Calculated properties

C49 TiSi2 in Cmcm, (001) surface, 8.9 Å film
functional: rVV10
remark: doubtful: it includes the strain energy of another functional's geometry
surface energy γ: 1.66 J m-2

SnCuO2 in P4mm, sheet, 3 layers
functional: DFT-LDA
remark: doubtful
D(E) averaged from about 0.2 eV below to about 0.2 eV above E_F: 0.402 states/eV per atom

Nb1 S4 W1 in Cm, monoclinic, nanosheet, thickness of 2 layers
functional: GGA-PBE
vacuum work function: 5.93 eV

MnFeTe2 in P-3m1, (11-20) surface, 6.2 Å film
functional: GGA-PBE
vacuum work function: 4.45 eV

Bi2 Se1 Te2 in R-3m, rhombohedral, nanosheet, thickness of 3 layers
functional: PBE+D3
ionization potential: 5.01 eV

wurtzite gallium arsenide in P63mc, hexagonal, (11-20) surface plane, t_film = 8.0 Å
functional: HSE06@PBE
E_vac − E_CBM: 3.53 eV
measured: GaAs (cubic, F-43m): electron affinity = 4.07 eV

gallium(II) sulfide (GaS) in P-6m2, hexagonal, nanosheet, thickness of 2 layers
functional: HSE06@PBE
ionization potential: 6.41 eV
measured: GaS (P63/mmc): ionisation energy = 6.5 eV

Pb1 S1 Sn1 Te1 in R3m, rhombohedral
functional: r²SCAN
theoretical band-gap energy: 0.52 eV

Nb2MoN3 in P-6m2, neutral Nb vacancy, 24-atom cell, from the pure elements
functional: MACE-MPA-0 (machine-learned potential)
defect formation energy: 2.20 eV

silicon disulfide (SiS2) in P21/c, monoclinic, nanosheet, thickness of 3 layers
functional: r²SCAN+rVV10
average electron effective mass: 0.76 m_0

copper gallium sulfide (CuGaS2) in Cm, monoclinic, iodine substitutional on sulfur (next to 3 Cu and 1 Ga), 1-in-16 doping, with -1% equibiaxial strain parallel to (10-10)
functional: r²SCAN
D(E) averaged from about 0.4 eV below to about 0.4 eV above E_F: 0.143 states/eV per atom

C2 N3 Ti5 in C2/m, monoclinic, phosphorus substitutional on carbon, on 1 of 6 sublattice sites
functional: r²SCAN
ΔE_sub: 2.09 eV

Pt1 Si1 V1 in F-43m, cubic, (110) surface plane, t_film = 8.1 Å
functional: PET-OMat-S (machine-learned potential)
surface energy γ: 1.69 J m-2

zinc blende indium phosphide
functional: GGA-PBEsol
B_0: 66 GPa
measured: bulk modulus = 71 GPa (cubic)

niobium pentoxide (Nb2O5) in Pmmn, orthorhombic, (010) surface plane, t_film = 12.8 Å
functional: PET-OMat-S (machine-learned potential)
surface energy γ: 0.59 J m-2

Al1 Ca1 La1 O4 in I4mm, tetragonal, (100) surface plane, t_film = 9.3 Å
functional: GGA-PBEsol
E_vac − E_CBM: 1.64 eV

ZrTi2 in P-6m2
functional: SevenNet-l3i5 (machine-learned potential)
mean atomic volume: 19.4 A^3/atom

LaRu3GeSi in P-6c2
functional: DFT-LDA
D(E) averaged from about 0.4 eV below to about 0.4 eV above E_F: 0.825 states/eV per atom

indium(I) iodide (InI) in Cmcm, orthorhombic, (100) surface plane, t_film = 4.7 Å
functional: r²SCAN
ionization potential: 5.60 eV

CuPt-ordered In0.5Ga0.5Sb, (11-20) surface plane, t_film = 9.1 Å
functional: GGA-PBE
E_vac − E_CBM: 3.96 eV

rock salt aluminum nitride, germanium substitutional on aluminum, on 1 of 16 sublattice sites
functional: GGA-PBE
unit-cell edge length a: 4.100 Å
average of the 6 shortest interatomic distances from the doping site: 2.120 Å
relative variation of the volume per atom: 2.476 %

Ga2 Li4 Pd1 Pt1 in R3m, rhombohedral, silicon substitutional on gallium (next to 4 Li, 1 Pd and 3 Pt), on 1 of 8 sublattice sites
functional: PET-MAD-S 1.6 (machine-learned potential)
ΔE_sub: -0.14 eV

ordered Sb2SeS0.5Te1.5 in P1, triclinic
functional: HSE06+D3(BJ)
remark: doubtful: it includes the strain energy of another functional's geometry
mixing energy relative to Sb4S3Te3 and Sb4Se3Te3 in the P1 structure: 1.127 meV atom⁻¹

Cr1 Fe1 N2 in P3m1, trigonal
functional: GGA-PBE
unit-cell edge length a: 3.022 Å
c-axis length: 5.085 Å

Ge1 Si1 W1, (110)-oriented film, roughly 9 Å in thickness, outermost Ge sites occupied by C
functional: GGA-PBEsol
vacuum work function: 4.44 eV

ordered In0.75Ga0.25Se in Pm, monoclinic, nanosheet, thickness of 2 layers
functional: r²SCAN+D4
theoretical E_g (direct): 1.509 eV

orthorhombic antimony selenide
functional: PET-OMat-S+D3(BJ) (machine-learned potential)
formation energy from the elements: -0.27 eV per atom
measured: formation enthalpy = -128.7 kJ/mol (298.15 K, weighted average of two determinations, calorimetry)

As1 Cl1 In1 Lu1, nanosheet
functional: GGA-PBEsol
unit-cell edge length a: 3.917 Å
thickness between the outermost atoms: 4.894 Å

Al4 Ga1 In1 N6 in Cm, monoclinic, neutral missing aluminum atom (site 3 of 4), 24 atoms/cell
functional: GGA-PBEsol
remark: doubtful: the moment doesn't fit the electron count, so bands are partly filled on this k-mesh
M_tot per cell: 2.506 Bohr magnetons
largest local magnetic moment (spin contribution): 0.495 Bohr magnetons

indium sulfide (In2S3) in R-3c, rhombohedral, (0001) surface plane, t_film = 11.7 Å
functional: HSE06+D3(BJ)
ionization potential: 7.41 eV

ordered Sc0.6Al0.2In0.2N in Cm, monoclinic
functional: GGA-PBEsol
m_h* (harmonic average over directions): 0.587 m_0
Hill-averaged shear modulus G_H: 136.0 GPa
Young's modulus (Voigt–Reuss–Hill average): 334.8 GPa
highest Gamma-point phonon wavenumber of the calculated cell: 648.3 cm^-1
mixing energy relative to Sc3In2N5 and Sc3Al2N5 in the C2/m structure: 24.36 meV atom⁻¹

ordered MoS0.75SeTe0.25 in Pm, monoclinic, neutral missing sulfur atom (site 3 of 3), 24-atom supercell, elemental reference states
functional: PBE+D3(BJ)
defect formation energy: 3.61 eV